Computed values

Ag2Cl6PbSn (R3, rhombohedral), point defect I_Cl (site 1 of 2), 1 in every 24 substituted by HSE06 → calculated widest gap near the Fermi level 3.648 eV, calculated gap between filled and empty levels 3.648 eV
fergusonite lutetium orthoniobate (C2/c, monoclinic), point defect Sr_Lu, 1 in every 4 substituted by PBEsol → substitution energy 4.19 eV
Ag6AlGaMg8 (I4/mmm, tetragonal) by r2SCAN → density 5.349 g/cm³, mean distance to the nearest neighbour 2.854 Å, lattice constant a 4.742 Å, lattice constant c 25.91 Å, mean distance from Ga to its 8 nearest neighbours 2.891 Å, mean distance from Al to its 8 nearest neighbours 2.891 Å
Sn5GeSe6 (C2/m), (010) surface, 6.2 Å film by HSE06 → calculated band gap 0.00 eV
Cu4MnPd4, film, in (110) orientation,, thickness ≈ 11 Å, indices referred to the ordered cell, Zn substituted for the outermost Cu by r2SCAN → net magnetic moment 0.51 μB/atom
Br3GeIn (R-3, rhombohedral), (10-11) surface plane, 12.2 Å thick by HSE06 → ionization energy 5.57 eV
BaAuAl6 (P4/mmm) by r2SCAN → lattice constant a 4.457 Å, lattice constant c 8.531 Å
CoPSrZn (P4/nmm, tetragonal) by PBEsol → volume 19.2 Å³/atom
Ge2LaRhZn (I-4m2, tetragonal), (100) surface plane, 6.2 Å thick by r2SCAN → density of states within about 0.2 eV of the Fermi level 0.614 states/eV per atom
Ge3Zr5 (P6_3/mcm, hexagonal), point defect Sn_Ge, 1 in every 12 substituted by PBEsol → density of states within about 0.4 eV of the Fermi level 0.550 states/eV per atom
RbSbTe2 (R3m, rhombohedral), (11-20) surface plane, 8.9 Å thick by WC → electron affinity 2.82 eV
Ag3SiTe4 (Pmn21), neutral Te vacancy (site 2 of 3), 32-atom cell, from the pure elements by r2SCAN+SOC (remark: doubtful: it includes the strain energy of another functional's geometry) → formation energy 1.45 eV
AgCa2Ga5 (Cmcm, orthorhombic) by PBEsol → formation energy -0.43 eV/atom
triclinic bismuth orthoniobate by BEEF-vdW (remark: doubtful: it includes the strain energy of another functional's geometry) → formation energy -2.19 eV/atom
FeGa5Ru4 (P4/mmm, tetragonal), (110) surface plane, 8.4 Å thick by HSE06 → net magnetic moment 0.39 μB/atom
CsRbInBr5 (Pmmm) by WC → calculated band gap 1.87 eV